According to CCSD(T)//ωB97X-D3(BJ), the gas-phase dissociation MoF2Cl3 → MoF2Cl2 + Cl (remark: not checked against measurements; some of this molecule's thresholds have a large triples correction) has an energy required to break the bond at T = 0 K of 2.28 eV.
At the B2GP-PLYP-D3(BJ)//ωB97X-D3(BJ) level, the gas-phase dissociation Mo(EtCp)(CO)2 → Mo(EtCp)(CO) + CO (remark: not checked against measurements; spin-contaminated) shows an energy required to break the bond at T = 0 K of 2.21 eV.
At the r2SCAN-D4//ωB97X-D3(BJ) level, BF₂Br → BFBr + F (gas phase) (remark: not checked against measurements) shows an energy required to break the bond at T = 0 K of 7.00 eV.
According to B2GP-PLYP-D3(BJ)//ωB97X-D3(BJ), vapor-phase Pt(OAc)₂ splitting into neutral Pt(OAc) and OAc fragments (remark: not checked against measurements) has an energy required to break the bond at T = 0 K of 4.80 eV.
At the CCSD(T)//ωB97X-D3(BJ) level, RhO₂ → RhO + O (gas phase) (remark: not checked against measurements; some of this molecule's thresholds have a large triples correction) shows an energy required to break the bond at T = 0 K of 4.69 eV.
According to PBE0-D3(BJ)//ωB97X-D3(BJ), gas-phase NbI homolysis to Nb and I (remark: not checked against measurements; includes a large, rough spin-orbit shift) has an energy required to break the bond at T = 0 K of 3.17 eV.
At the ωB97M-V//ωB97X-D3(BJ) level, SiF₃I → SiF₂I + F (gas phase) (remark: not checked against measurements) shows an energy required to break the bond at T = 0 K of 6.74 eV.
According to CCSD(T)//ωB97X-D3(BJ), the gas-phase dissociation TiFCl3 → TiCl3 + F (remark: not checked against measurements; some of this molecule's thresholds have a large triples correction) has an energy required to break the bond at T = 0 K of 5.58 eV.
According to PBE0-D3(BJ)//ωB97X-D3(BJ), the gas-phase dissociation AlMe2(Me-amd) → AlMe2 + Me-amd (Me-amd: N,N'-dimethylacetamidinato) (remark: not checked against measurements) has an energy required to break the bond at T = 0 K of 4.95 eV.
According to PBE0-D3(BJ)//ωB97X-D3(BJ), the gas-phase dissociation InH2(NEtMe) → InH2 + NEtMe (remark: not checked against measurements) has an energy required to break the bond at T = 0 K of 2.53 eV.
At the CCSD(T)//ωB97X-D3(BJ) level, WBr₂ → WBr + Br (gas phase) (remark: not checked against measurements) shows an energy required to break the bond at T = 0 K of 3.86 eV.
At the r2SCAN-D4//ωB97X-D3(BJ) level, the gas-phase dissociation SiEt(OMe)3 → Si(OMe)3 + C2H5 (remark: not checked against measurements) shows an energy required to break the bond at T = 0 K of 3.58 eV.
According to r2SCAN-D4//ωB97X-D3(BJ), MnOCl → MnO + Cl (gas phase) (remark: not checked against measurements) has an energy required to break the bond at T = 0 K of 3.53 eV.
At the CCSD(T)//ωB97X-D3(BJ) level, the gas-phase dissociation CF3CH=CHF → CF3CHCF + H (parent molecule: (E)-1,3,3,3-tetrafluoropropene) (remark: not checked against measurements) shows an energy required to break the bond at T = 0 K of 4.86 eV.
At the CCSD(T)//ωB97X-D3(BJ) level, OsOCl₂ → OsOCl + Cl (gas phase) (remark: not checked against measurements; some of this molecule's thresholds have a large triples correction; includes a large, rough spin-orbit shift) shows an energy required to break the bond at T = 0 K of 3.67 eV.
At the B2GP-PLYP-D3(BJ)//ωB97X-D3(BJ) level, SiCl₂(NH₂)₂ → SiCl(NH₂)₂ + Cl (gas phase) (remark: not checked against measurements) shows an energy required to break the bond at T = 0 K of 4.87 eV.
At the r2SCAN-D4//ωB97X-D3(BJ) level, the gas-phase dissociation SnO(OH)2 → SnO(OH) + OH (remark: not checked against measurements) shows an energy required to break the bond at T = 0 K of 2.86 eV.
According to r2SCAN-D4//ωB97X-D3(BJ), the gas-phase dissociation OF → O + F (remark: not checked against measurements) has an energy required to break the bond at T = 0 K of 2.45 eV.
According to ωB97M-V//ωB97X-D3(BJ), SiH₂BrI → SiH₂Br + I (gas phase) (remark: not checked against measurements) has an energy required to break the bond at T = 0 K of 3.10 eV.
According to ωB97M-V//ωB97X-D3(BJ), the gas-phase dissociation Ni(CO)3(PMe3) → Ni(CO)2(PMe3) + CO (remark: not checked against measurements) has an energy required to break the bond at T = 0 K of 1.11 eV.
According to r2SCAN-D4//ωB97X-D3(BJ), TiF₂(OH)₂ → TiF(OH)₂ + F (gas phase) (remark: not checked against measurements) has an energy required to break the bond at T = 0 K of 6.03 eV.
At the PBE0-D3(BJ)//ωB97X-D3(BJ) level, the gas-phase dissociation InH(NH3) → In(NH3) + H (remark: not checked against measurements) shows an energy required to break the bond at T = 0 K of 2.45 eV.
According to ωB97M-V//ωB97X-D3(BJ), the gas-phase dissociation Sn(OH)(Me-amd) → Sn(OH) + Me-amd (Me-amd: N,N'-dimethylacetamidinato) (remark: not checked against measurements) has an energy required to break the bond at T = 0 K of 3.48 eV.
At the ωB97M-V//ωB97X-D3(BJ) level, BCl₂ → BCl + Cl (gas phase) (remark: not checked against measurements) shows an energy required to break the bond at T = 0 K of 3.38 eV.
At the r2SCAN-D4//ωB97X-D3(BJ) level, GaFCl₂ → GaCl₂ + F (gas phase) (remark: not checked against measurements) shows an energy required to break the bond at T = 0 K of 5.10 eV.
At the B2GP-PLYP-D3(BJ)//ωB97X-D3(BJ) level, the gas-phase dissociation Ta(NtBu)F → TaF + NtBu (remark: not checked against measurements; spin-contaminated) shows an energy required to break the bond at T = 0 K of 6.23 eV.
According to PBE0-D3(BJ)//ωB97X-D3(BJ), the gas-phase dissociation Rh(PF3)2 → Rh(PF3) + PF3 (remark: not checked against measurements) has an energy required to break the bond at T = 0 K of 1.58 eV.
At the PBE0-D3(BJ)//ωB97X-D3(BJ) level, SnFBr₃ → SnFBr₂ + Br (gas phase) (remark: not checked against measurements) shows an energy required to break the bond at T = 0 K of 2.94 eV.
According to B2GP-PLYP-D3(BJ)//ωB97X-D3(BJ), vapor-phase TiH₃(SH) splitting into neutral TiH₃ and SH fragments (remark: not checked against measurements) has an energy required to break the bond at T = 0 K of 3.32 eV.
At the PBE0-D3(BJ)//ωB97X-D3(BJ) level, the gas-phase dissociation Fe(C4H6)(CO)2 → Fe(CO)2 + 1,3-C4H6 (ligand: butadiene) (remark: not checked against measurements; a ground state's spin is unsure) shows an energy required to break the bond at T = 0 K of 2.04 eV.
According to r2SCAN-D4//ωB97X-D3(BJ), the gas-phase dissociation RuOF3 → RuOF2 + F (remark: not checked against measurements) has an energy required to break the bond at T = 0 K of 3.48 eV.
According to r2SCAN-D4//ωB97X-D3(BJ), ReO₃H → ReO₂H + O (gas phase) (remark: not checked against measurements; a ground state's spin is unsure) has an energy required to break the bond at T = 0 K of 6.98 eV.